Bi3TeSe2 (P-3m1): theory against experiment

### Lattice constant a
| source | value | notes |
|---|---|---|
| PBE+D3(BJ) | 4.293 Å | calculated |
| experiment | 4.264 Å | telluronevskite |

### Lattice constant c
| source | value | notes |
|---|---|---|
| PBE+D3(BJ) | 22.87 Å | calculated |
| experiment | 23.25 Å | bulk, JCPDS diffraction card |